Formula & Symmetry & Theory & Theoretical energy band gap [eV] \\
\hline
WVSSe3 & P3m1 & r2SCAN+rVV10 & 0.0 \\